r2SCAN gives Ti2TaO2N (C2/m) an atomic volume of 11.2 Å³/atom.

r2SCAN gives the (010) Sc3IrO surface (Cmcm) a work function Φ of 3.42 eV.

HSE06 gives NdYBI8 (C2) (remark: 4f levels left out) a computed lowest direct bandgap of 3.43 eV and a computed band gap in the presence of spin-orbit coupling of 3.27 eV.

r2SCAN gives a dilute Cr solute in AlB2-type ZrB2 (P6/mmm) a heat of solution of chromium on the zirconium sublattice of 0.19 eV, a solution energy of Cr on the Zr site at saturation of 1.32 eV, a ΔV per Cr-for-Zr substitution of -4.7 Å³ and a binding energy between a vacancy and substitutional chromium on the zirconium site of 0.31 eV.

PBEsol predicts that KLa2Te3 (P63/mmc) has an incompressibility of 34 GPa.

r2SCAN predicts that the (010) CrB-type tantalum monoboride surface has a surface formation energy of 3.39 J/m².

r2SCAN+U gives the (101) SrV10O15 surface (Cmce) (remark: with the H2O split) a cation-site H2O adsorption energy of -2.29 eV and an adsorption energy difference (CO minus H2O) at a metal or metalloid cation site of 0.72 eV.

r2SCAN+rVV10 gives the (112) chalcopyrite copper aluminum ditelluride surface (remark: may be polar) a surface formation energy of 0.62 J/m².

PBEsol gives the (511) La4MgNi surface (F-43m) (no spin) a surface formation energy of 0.94 J/m².

r2SCAN+rVV10 gives CdZn2BeTe4 (Pmn2_1) an atomic volume of 28.0 Å³/atom.

r2SCAN+U gives Cu2Be3O5 (I-4m2) an E_form of -2.13 eV per atom.

r2SCAN gives La2Ta2O7Br2 (P4_2/m) an E_form of -3.15 eV per atom.

r2SCAN+D4 gives GeSi4As (I4_1/a) a mass per unit volume of 3.44 g/cm³ and an E_compound − E_competing phases of 31 meV atom⁻¹.

PBEsol predicts that the (001) Li2Pd2Al surface (I4/mmm) has a work function Φ of 2.56 eV.

DD-r2SCANH with spin-orbit coupling predicts that CuAl2PN4 (I-4) has a computed energy band gap of 4.10 eV.

optB86b-vdW gives WSeS (tungsten sulfoselenide) (P321) an energy barrier for interlayer sliding of 0.14 meV/Å² and an interlayer sliding barrier (at the harder gap if there are two) of 0.20 meV/Å².

r2SCAN predicts that the point defect V_In[0] in Ti2In2N (R-3m) (In-rich) has a defect formation energy of 1.41 eV.

r2SCAN gives Pr4O5 (I4/m) (remark: 4f moments left out) a net magnetic moment μ of 0.00 μB per atom.

r2SCAN gives the (210) Gd2TiO5 surface (Pnma) (against: GaAs) a semilocal ionization energy of 6.41 eV and an electron affinity (semilocal DFT) of 2.58 eV.

r2SCAN gives the (010) TlSbO2 surface (C2/c) (remark: on (010), nearest to O and Sb) a r2SCAN energy of H2O fragments coadsorbed on neighboring sites of -0.06 eV.

r2SCAN gives Li2CaHf2N4 (R-3m) a computed energy band gap of 1.43 eV.

r2SCAN predicts that Sr2ZrSiO6 (Fm-3m) has a shear modulus μ of 120 GPa and a tensile modulus of 300 GPa.

r2SCAN+rVV10 gives Bi (bismuth) (C2/m) a mass per unit volume of 10.45 g/cm³, an E_compound − E_competing phases of 67 meV atom⁻¹, a cohesive energy Ec of 2.46 eV per atom and a total density of states (TDOS) at EF of 0.51 per eV per atom. In experiments on Bi (R-3m), the density is 9.7 g/cm³ (solid at the melting point) and the cohesive energy is 49.7 kcal/mol (heat of atomization).

RPA, on RPBE's structures predicts that the (001) Zr2TaCN2 surface (I4/mmm) (sites: 1) has an adsorption energy ΔE_ads of H at the random-phase approximation (RPA) level of 0.09 eV.